We ran PBEsol ΔSCF on r2SCAN+rVV10 geometries on a surface Ir atom (bonded to 9 Ir, and to Ga of the adsorbate; level with the adsorbate-free surface's top heavy atom) beside intact adsorbed GaCl3 on clean (111) surface of iridium (coverage 0.98 per nm²) (remark: its lab check passed, but had no case like this; at best metastable, as a reacted form is lower) and found that its Fermi-referenced Ir 4f7/2 XPS binding energy calibrated to a single measured peak is 60.43 eV and its ΔEB(Ir 4f7/2) relative to the substrate line is -0.38 eV.